With harmonic transition-state theory on r2SCAN+rVV10//rev-vdW-DF2, we obtain for TiI4* + AlCl3* -> AlCl3I* + TiI3* on γ-TiAl(110) with Al termination (remark: the same calculation in rev-vdW-DF2 missed its lab check on barriers; the energy of spin polarization is rev-vdW-DF2's; an adsorbed state has a lower form, perhaps behind a barrier; DFT didn't follow the whole path; the slab's lower magnetic state isn't used) a log10 of the forward reaction rate per site in s⁻¹ at unit coverages and 200 °C of 11.0, a log10 of the forward reaction rate per site in s⁻¹ at unit coverages and 300 °C of 11.2 and a log10 of the forward reaction rate per site in s⁻¹ at unit coverages and 400 °C of 11.3.
Calculations on AlHCl2* dissociation to AlCl2* + H* at the (111) surface of iridium with harmonic transition-state theory on rev-vdW-DF2 (remark: this method missed its lab check on barriers; a bond is so stretched that an adsorbate may be little more than its pieces) yield a log10 of the forward rate constant in s⁻¹ at 200 °C of 12.0, a log10 of the forward rate constant in s⁻¹ at 300 °C of 12.2 and a log10 of the forward rate constant in s⁻¹ at 400 °C of 12.4.
Calculations on the conversion of adsorbed CH3CHC(O)CHC and adsorbed oxygen into adsorbed CH3CC(O)CHC and adsorbed OH on Ru(0001) with harmonic transition-state theory on RPBE//rev-vdW-DF2 yield a log10 of the forward reaction rate per site in s⁻¹ at unit coverages and 200 °C of -4.5, a log10 of the forward reaction rate per site in s⁻¹ at unit coverages and 300 °C of -1.3, a log10 of the forward reaction rate per site in s⁻¹ at unit coverages and 400 °C of 0.9 and a log10 k_b (s⁻¹ per site, unit coverages) at 300 °C of 3.8.
With harmonic transition-state theory on rev-vdW-DF2, we obtain for the TaCl5* + AlH3* → AlH3Cl* + TaCl4* step on the (110) surface of Al3Ta with Al termination (remark: this method missed its lab check on barriers) a log10 of the forward reaction rate per site in s⁻¹ at unit coverages and 200 °C of 6.6, a log10 of the forward reaction rate per site in s⁻¹ at unit coverages and 300 °C of 7.7 and a log10 of the forward reaction rate per site in s⁻¹ at unit coverages and 400 °C of 8.5.
With harmonic transition-state theory on rev-vdW-DF2, we obtain for the bond-breaking step H2O* → OH* + hydrogen adatom on molybdenum (110) with a preadsorbed CH2CHCH2 density of 2.7 nm⁻² (in-plane cell area 1.12 nm²) (remark: this method missed its lab check on clean surfaces' barriers) a log10 of the forward rate constant in s⁻¹ at 200 °C of 10.4, a log10 of the forward rate constant in s⁻¹ at 300 °C of 10.8, a log10 of the forward rate constant in s⁻¹ at 400 °C of 11.0 and a log10 k_b (s⁻¹ per site, unit coverages) at 300 °C of -1.2.
Calculations on CH3C* ⟶ CH2C* + H* at the Si-terminated (011) facet of PtSi (lattice constants b < a < c) with harmonic transition-state theory on rev-vdW-DF2 (remark: this method missed its lab check on barriers; the surface itself rearranges) yield a log10 of the forward rate constant in s⁻¹ at 200 °C of 4.4, a log10 of the forward rate constant in s⁻¹ at 300 °C of 5.9, a log10 of the forward rate constant in s⁻¹ at 400 °C of 6.9 and a log10 k_b (s⁻¹ per site, unit coverages) at 300 °C of 4.6.
Calculations on NH2* + O* → NH* + OH* on the Si-terminated C49-TiSi2(021) surface (lattice parameters a < c < b) with harmonic transition-state theory on r2SCAN+rVV10//rev-vdW-DF2 (remark: the same calculation in rev-vdW-DF2 missed its lab check on barriers) yield a log10 of the forward reaction rate per site in s⁻¹ at unit coverages and 200 °C of 5.3, a log10 of the forward reaction rate per site in s⁻¹ at unit coverages and 300 °C of 6.6, a log10 of the forward reaction rate per site in s⁻¹ at unit coverages and 400 °C of 7.5 and a log10 k_b (s⁻¹ per site, unit coverages) at 300 °C of 10.6.
Calculations on the reaction NiCp(NO)* → Ni(Cp)* + NO* on Al/Ni-terminated NiAl(110) with harmonic transition-state theory on r2SCAN+rVV10//rev-vdW-DF2 (remark: the same calculation in rev-vdW-DF2 missed its lab check on barriers) yield a log10 of the forward rate constant in s⁻¹ at 200 °C of 6.7, a log10 of the forward rate constant in s⁻¹ at 300 °C of 7.8, a log10 of the forward rate constant in s⁻¹ at 400 °C of 8.6, a log10 k_b (s⁻¹ per site, unit coverages) at 300 °C of 7.5 and a log10 γ at 300 °C, γ = reaction probability per gas-surface collision of 0.0.
With harmonic transition-state theory on r2SCAN+rVV10//rev-vdW-DF2, we obtain for RhCl(PF3)(a) → RhCl(a) + PF3(a) on oxygen-precovered rhodium (111) at 6.0 O nm⁻² (in-plane cell area 1.01 nm²) (remark: the same calculation in rev-vdW-DF2 missed its lab check on clean surfaces' barriers; the barrier may be too high, as the path starts above the reactants' lowest state; the layer rearranges into a higher form than its reference, and a lower one may exist; the barrier may be too low, as DFT didn't follow the whole path; the slab's lower magnetic state isn't used) a log10 of the forward rate constant in s⁻¹ at 200 °C of 4.3, a log10 of the forward rate constant in s⁻¹ at 300 °C of 5.8, a log10 of the forward rate constant in s⁻¹ at 400 °C of 6.8 and a log10 k_b (s⁻¹ per site, unit coverages) at 300 °C of 0.8.
Calculations on adsorbed MoF6 + adsorbed H → adsorbed MoF5 + adsorbed HF on Si-terminated tetragonal MoSi2(112) with harmonic transition-state theory on r2SCAN+rVV10//rev-vdW-DF2 (remark: the same calculation in rev-vdW-DF2 missed its lab check on barriers; a much lower path may exist; only an estimate, as no saddle converged; further bonds break past the saddle) yield a log10 of the forward reaction rate per site in s⁻¹ at unit coverages and 200 °C of -15.4, a log10 of the forward reaction rate per site in s⁻¹ at unit coverages and 300 °C of -10.3, a log10 of the forward reaction rate per site in s⁻¹ at unit coverages and 400 °C of -6.6 and a log10 k_b (s⁻¹ per site, unit coverages) at 300 °C of -3.8.
Calculations on the reaction Ti(CH3CH(CH3)OH)(CH3CH(CH3)O)(NH2)* → Ti(CH3CH(CH3)O)(NH2)* + CH3CH(CH3)OH* on N/Ti-terminated TiN(100) with harmonic transition-state theory on r2SCAN+rVV10//rev-vdW-DF2 (remark: the same calculation in rev-vdW-DF2 missed its lab check on barriers) yield a log10 of the forward rate constant in s⁻¹ at 200 °C of 9.6, a log10 of the forward rate constant in s⁻¹ at 300 °C of 10.2, a log10 of the forward rate constant in s⁻¹ at 400 °C of 10.6 and a log10 k_b (s⁻¹ per site, unit coverages) at 300 °C of 10.1.
With harmonic transition-state theory on RPBE//rev-vdW-DF2, we obtain for cyclo[CH(SiCl)CHCHCHCH]* + * → cyclo[CH(Si)CHCHCHCH]* + Cl* on CoSi(100) (Co/Si-terminated) (remark: the saddle has no imaginary mode on a rigid slab; the saddle is mainly another motion than the bond's breaking) a log10 of the forward rate constant in s⁻¹ at 200 °C of 8.4, a log10 of the forward rate constant in s⁻¹ at 300 °C of 9.2, a log10 of the forward rate constant in s⁻¹ at 400 °C of 9.8 and a log10 k_b (s⁻¹ per site, unit coverages) at 300 °C of 12.4.
With harmonic transition-state theory on RPBE//rev-vdW-DF2, we obtain for splitting of chemisorbed SiFI3 into adsorbed SiI3 and a fluorine adatom on Si-terminated TaSi2(10-12) (remark: the path may rise further; only an estimate, as no saddle converged; further bonds break past the saddle; the reactant is unbound in this method, so this means little) a log10 of the forward rate constant in s⁻¹ at 200 °C of 7.5, a log10 of the forward rate constant in s⁻¹ at 300 °C of 8.3 and a log10 of the forward rate constant in s⁻¹ at 400 °C of 8.9.
With harmonic transition-state theory on RPBE//rev-vdW-DF2, we obtain for the reaction Co(CH3N(CH3)CH2CHN(CH3)CH3)Cl2* → CoCl2* + CH3N(CH3)CH2CHN(CH3)CH3* on Si-terminated CoSi2(111) (remark: a bond is so stretched that an adsorbate may be little more than its pieces; the barrier may be far too high, as the path may not begin at the reactant's lowest pose; no saddle was found on the path) a log10 of the forward rate constant in s⁻¹ at 200 °C of 8.6, a log10 of the forward rate constant in s⁻¹ at 300 °C of 9.5 and a log10 of the forward rate constant in s⁻¹ at 400 °C of 10.2.
With harmonic transition-state theory on RPBE//rev-vdW-DF2, we obtain for the reaction Si(CH3)3(N(C(CH3)(NCH3))(CH3))* → Me-amd* + Si(CH3)3* on Cu(111) (Me-amd: N,N'-dimethylacetamidinate) (remark: the reactant is unbound in this method, so this means little) a log10 of the forward rate constant in s⁻¹ at 200 °C of -8.2, a log10 of the forward rate constant in s⁻¹ at 300 °C of -4.7 and a log10 of the forward rate constant in s⁻¹ at 400 °C of -2.2.
With harmonic transition-state theory on rev-vdW-DF2, we obtain for the reaction Ni(CH2CHCH2)(Cp)* + H* → Ni(CH2CHCH2)* + CpH* on Si-terminated NiSi2(111) (remark: this method missed its lab check on barriers; the path may rise further; only an estimate, as no saddle converged) a log10 of the forward reaction rate per site in s⁻¹ at unit coverages and 200 °C of 5.1, a log10 of the forward reaction rate per site in s⁻¹ at unit coverages and 300 °C of 6.6, a log10 of the forward reaction rate per site in s⁻¹ at unit coverages and 400 °C of 7.7 and a log10 k_b (s⁻¹ per site, unit coverages) at 300 °C of -5.6.